Calculated properties

- beta-Si3N4, missing nitrogen atom paired with oxygen replacing nitrogen (v_N–O_N), q = +1, S = 1/2, at the N site with 3 Si neighbors (avg. 1.73 Å) and the N site with 3 Si neighbors (avg. 1.74 Å), approximately Cs symmetry: r2SCAN on HSE06 geometries (remark: this charge is never the stable one) integrated spin density summed over all N sites 0.31 electrons, integrated spin density summed over all O sites 0.04 electrons, integrated spin density summed over all Si sites 0.65 electrons